When cyclo-[C(CH2CH3)CH2CH2CH2CH2] on Al-terminated NiAl(100) is calculated with rev-vdW-DF2 (remark: this method missed its lab check), the E_form using CH4 gas and H2 gas as references is 4.23 eV.
We ran r²SCAN on an O vacancy holding two H (charge 0) in amorphous oxide of In and Ga in the atomic ratio 2:1 (remark: not checked against measurements; a learned potential made the glass; with the core hole its sign may differ; some sites aren't minima in HSE06; some sites include a lasting rearrangement of the glass) and found that its O 1s core-level shift ΔEB in the initial-state approximation, averaged over all O within 4 Å of the defect and referenced to those atoms without the defect (mean value for 8 sites) is 0.00 eV, its initial-state chemical shift of the O 1s binding energy (average for neighbouring O atoms up to 4 Å from the defect, relative to their own defect-free values, lower end of the range over 8 sites) is -0.11 eV, its initial-state chemical shift of the O 1s binding energy (average for neighbouring O atoms up to 4 Å from the defect, relative to their own defect-free values, upper end of the range over 8 sites) is 0.19 eV and its 1σ scatter of initial-state O 1s core-level binding-energy shifts over 8 sites, each averaged over the O within 4 Å of the defect, with respect to the same atoms in the defect-free structure is 0.09 eV.
We ran ωB97M-V/SMD//B3LYP-D4 on the aqueous cleavage of the Ge-Ge bond of GeH3-GeH3 (a cluster model of germanium) by acid hydrolysis with H3O⁺ (3 further explicit waters, etchant at 1 mol/L, direct path with no adduct) (remark: this method missed its lab check; the change with temperature is unreliable; ωB97M-V's barriers for Ge and SiGe are far above those from measured etch rates) and found that its Gibbs energy of activation at 80 °C taken as the largest increase from the reactants or any preceding minimum is 201.8 kJ/mol, its log10 of the pseudo-first-order Eyring rate constant per bond in s⁻¹ at 80 °C and 1 mol/L etchant is -17.0, its Gibbs energy of activation at 160 °C taken as the largest increase from the reactants or any preceding minimum is 214.7 kJ/mol and its log10 of the pseudo-first-order Eyring rate constant per bond in s⁻¹ at 160 °C and 1 mol/L etchant is -12.9.
When an O vacancy with added 2 H near the interface of amorphous HfO2 on amorphous SiO2 (1.5 Å into the amorphous SiO2 from interface 1) is calculated with TASK (remark: one site in one model; shallow levels aren't counted; the passivant doesn't stay bonded at the defect; includes a wider rearrangement of the stack; its depth differs with its charge), the stable charge state q at EF = EV (amorphous HfO2) is 4 e and the equilibrium charge state at EF = EC in a-HfO2 is 0.00 e.